amorphous indium-gallium oxide (3:1 In:Ga), O atom (bonded to 3 In and 1 Ga; to 3 In without the defect; 2.47 Å from the defect) at an O vacancy with one H 2.6 Å away (charge -1; as H on metal; the missing O was bonded to 3 In; the metals nearest to the vacant site are In at 1.6 Å, In at 2.2 Å, In at 2.5 Å, In at 2.8 Å and Ga at 3.0 Å) by r2SCAN meta-GGA (remark: such values missed their lab check; a learned potential made the glass; it may ionize in a larger cell; metals trap two of the electrons, and in HSE06 such forms are almost never as stable as charge +1) → ¹⁷O NMR quadrupolar coupling parameter C_Q 2.43 MHz, asymmetry η_Q of the quadrupole coupling tensor 0.75
AlH(CH3)(ads) on Al3Ti(110) (Al-term., 3.6 CH3CH(CH3)O/nm² preadsorbed), simulation cell of 1.4 nm² in the surface plane by rev-vdW-DF2 (remark: the layer rearranges into a higher form than its reference, and a lower one may exist) → shortest Al(adsorbate)–Al(surface) bond length 2.66 Å, shortest Al–Ti bond length between adsorbate and surface 2.83 Å, shortest H–Al bond length between adsorbate and surface 1.74 Å, intramolecular Al–C bond length of the adsorbed species 1.99 Å, largest C-H bond length inside the adsorbate 1.11 Å, intramolecular Al–H bond length of the adsorbed species 1.82 Å
gallium on the arsenic site near the Al2O3/In0.5Ga0.5As(110) interface, depth 3.1 Å into In0.5Ga0.5As from interface 1 (top In0.5Ga0.5As(110)/Al2O3 interface), bonded to 2 Ga and 2 In by HSE06 hybrid DFT (remark: one site in one model; this method missed its lab check) → a_iso (69Ga, atom with the most spin, q = +1) 96.4 MHz
conversion of adsorbed CHCHCHCHC and adsorbed oxygen into adsorbed CCHCHCHC and adsorbed OH on Pt(111) by optB88-vdW//rev-vdW-DF2 (remark: the same calculation in rev-vdW-DF2 missed its lab check) → E_TS − E_IS, with the reactants adsorbed separately as the initial state 1.33 eV
titanium diboride in P6/mmm, F bound to the Ti vacancy, fluorine absorbed from gaseous F2 at a site bordered by 1 B, counting the cost of creating the vacancy by moving one Ti to its elemental phase by r2SCAN meta-GGA (remark: not checked against measurements) → E_sol (no ZPE) 5.85 eV, solution energy E_sol including zero-point energy 5.89 eV
interstitial oxygen near the interface between amorphous ZrO2 and the underlying amorphous Al2O3, 5.5 Å deep in the a-Al2O3 layer measured from interface 1, with bonds to 2 Al and 1 O when charged 0, and to 4 Al when charged -2 by r2SCAN meta-GGA (remark: one site in one model; includes a wider rearrangement of the stack; not converged with the cell's size; the same calculation in HSE06 missed its lab check) → (0/-2) charge transition level above the a-ZrO2 VBM 1.01 eV
P-4m2 phase of GaAlAs2 with zinc substituted for 6.25% of its gallium atoms (6.8×10²⁰ dopants per cm³), neutral dopants arranged periodically in an ordered alloy, fixed undoped r2SCAN cell, without spin-orbit interaction by TASK on r2SCAN geometries (remark: not checked against measurements) → shift of the lowest split CBM level upon doping 0.043 eV, spectral weight carried by the lowest level arising from the conduction-band-edge splitting 50 %, doping-induced energy shift of the second level from the bottom of the split CB edge manifold 0.094 eV, spectral weight of the second-lowest level of the split conduction band edge 37 %
gaseous CrF3, name: chromium trifluoride by binary-encounter-Bethe (BEB) theory on G0W0 levels//ωB97X-D3(BJ) (remark: not checked against measurements) → peak total electron-impact ionisation cross-section 6.97 Å², electron kinetic energy at the ionisation cross-section peak (E_peak) 118 eV
clean (100) face of germanium with p(2×2)-ordered buckled dimers, band of the rock of CH3 bonded to N (the 2nd highest in wavenumber of 3 such; 4 modes per cell) at the reacting site after the step Hf(NMe2)4 → Hf(NMe2)3* + NMe2*, lateral cell size 1.3 nm² by DFT (PBEsol) (remark: not checked against measurements; another conformer than in r2SCAN+rVV10; the product may have lower forms) → IR intensity per cell with the field normal to the surface 6.3 km/mol
amorphous indium gallium zinc oxide with an atomic ratio of In:Ga:Zn = 2:3:1, In atom (bonded to 5 O; 4.00 Å from the defect) at an O vacancy (charge 0; the missing O was bonded to 2 In, 1 Ga and 1 Zn; nearest metals In at 1.9 Å, Ga at 2.2 Å, Zn at 2.4 Å, In at 2.8 Å and Ga at 3.5 Å) by r2SCAN meta-GGA (remark: not checked against measurements; a learned potential made the glass; with the core hole its sign may differ) → initial-state In 1s core-level binding energy shift relative to the In average in the defect-free film -0.20 eV, defect-induced initial-state shift in the In 1s binding energy of the same atom -0.01 eV
bare TiN(100), one impact of a neutral 25 eV Xe atom, incident along the normal, aimed at a point 0.1 Å from the highest Ti atom, on a line that passes 0.10 Å from Ti 0.2 Å below the top and 0.10 Å from N 2.2 Å below the top, slab at 0 K, at the moment of the greatest force on the projectile by r2SCAN meta-GGA (remark: not checked against measurements; one trajectory, not a mean) → system potential energy measured from that of the unperturbed target and the free projectile 9.99 eV
GaF3 bulk in R-3c, etch reaction GaF3(s) + 3 Hdmae(g) → Ga(dmae)3(g) + 3 HF(g) (dmae = 2-dimethylaminoethoxide) by r2SCAN+rVV10 → ΔE_overall per atom removed 2.14 eV
AlI3 adsorbate on the CoAl(110) slab with mixed Al–Co termination and a pre-existing adlayer of 6.6 CO units per nm², simulation cell of 0.91 nm² in the surface plane by optB88-vdW//rev-vdW-DF2 (remark: the same calculation in rev-vdW-DF2 missed its lab check on clean surfaces; an adsorbate has partly split; it may split as it lands; a ligand has nearly left the adsorbed molecule; it binds differently on the clean surface) → change in E_ads with respect to the pristine surface (positive = less strongly bound) 1.84 eV
indium phosphide, defect pair of a S-on-P substitution and a C-on-P substitution, most stable geometry for each charge state by HSE06 hybrid DFT → P_min (q = 0), lowest principal value of the elastic dipole tensor P_ij (P > 0 for expansion) -9.3 eV, P_2 (q = 0), elastic dipole tensor eigenvalue with P_1 ≤ P_2 ≤ P_3 (positive for expansion) -9.3 eV, largest principal value of the elastic dipole tensor in charge state 0 (positive for lattice expansion) -8.4 eV
α-cristobalite SiO2(101) slab with 4.9 single Si–OH groups per square nanometer of surface, reaction Ga-O-H* + Zr(NMe2)4 → Ga-O-Zr(NMe2)3* + HNMe2 (next cycle's ligand exchange; following O-H* + GaMe3 → O-GaMe2* + CH4 and then O-GaMe2* + H2O → O-GaMe(OH)* + CH4 and then O-GaMe(OH)* + H2O → O-Ga(OH)2* + CH4; the grafted Ga is bonded to one O and one OH of the surface), periodic cell with a 1.63 nm² cross section by transition-state theory on HSE06-D3(BJ)//r2SCAN+rVV10 (remark: r2SCAN+rVV10 missed its lab check on barriers; a lower path may exist; other bonds change too; the products lie above the transition state; the starting surface has a lower form) → log10(k/s⁻¹) from the adsorbed state at 100 °C 6.0, log10(k/s⁻¹) from the adsorbed state at 200 °C 7.5, log10(k/s⁻¹) from the adsorbed state at 300 °C 8.5, log10(k/s⁻¹) from the adsorbed state at 400 °C 9.2
H/Si(111) (H-capped everywhere but the reacting site), band of the Ge-Cl stretch of Cl bonded to Ge (one mode per cell) at the reacting site before the step Cl* + H* → HCl(g) (at two neighbouring top atoms (Ge-Cl and Ge-H)), lateral cell size 1.2 nm² by DFT (PBEsol) (remark: not checked against measurements) → IR intensity per cell with the field normal to the surface 13 km/mol